We ran HSE06 ΔSCF on a Si atom (bonded to 3 Si at 2.36 to 2.40 Å; 2.1 Å from the defect's centre; 3.4 Å into the Si from the interface) at a Si vacancy (charge 0; 2.1 Å into the Si from the interface) in a stack of SiO2 on Si(001) under 1.5% biaxial tension (remark: atoms' shifts narrowly missed their lab check; one small model of the interface; atoms move off their sites; the frozen core made Si's shifts 12% too large in test molecules) and found that its change in the same atom's Si 2p binding energy on introducing the defect is -0.44 eV.

When a Si atom (bonded to 3 O at 1.61 to 1.65 Å and 1 Si at 2.41 Å; 1.3 Å from the defect's centre; 3.6 Å into the amorphous SiO2 from the interface at the Si face (0001) of 4H-SiC) at an O vacancy (charge 0; 2.7 Å into the amorphous SiO2 from the interface at the Si face (0001) of 4H-SiC) in a stack of SiO2/4H-SiC (polar faces) is calculated with r²SCAN ΔSCF on HSE06 geometries (remark: atoms' shifts narrowly missed their lab check; one small model of the interface; the frozen core made Si's shifts 12% too large in test molecules; includes this model's interface dipole), the Si 2p XPS chemical shift from the mean binding energy in the defect-free 4H-SiC interior is 1.49 eV.

We ran HSE06 ΔSCF on r²SCAN geometries on the (C_N + V_N) complex in sinoite (Si2N2O) (charge +2, atom: Si with 1 O at 1.60 Å, 1 N at 1.68 Å and 1 C at 1.70 Å, 1.7 Å from the defect) (remark: such values missed their lab check; the frozen core may make Si's shifts 10 to 20% too large) and found that its Si 2p core-level shift relative to the perfect crystal is 0.66 eV.

When a Si atom (bonded to 3 Si at 2.33 to 2.35 Å; 0.0 Å from the defect's centre; 0.5 Å into the Si0.75Ge0.25 from the interface) at a Si dangling bond (backed by three Si, a centre of the Pb family) (charge -1; 0.5 Å into the Si0.75Ge0.25 from the interface) in a stack of SiO2/Si0.75Ge0.25(110) system with the in-plane lattice parameter fixed to that of Si is calculated with PBEsol ΔSCF on HSE06 geometries (remark: atoms' shifts narrowly missed their lab check; one small model of the interface; the frozen core made Si's shifts 12% too large in test molecules), the Si 2p core-level shift relative to the mean binding energy inside defect-free Si0.75Ge0.25 is -1.47 eV, the initial-state component of the Si 2p binding-energy shift, referenced to the average peak position inside the pristine Si0.75Ge0.25 is -1.50 eV and the screening contribution to the Si 2p core-level shift, referenced to the average inside the Si0.75Ge0.25 without the defect is 0.03 eV.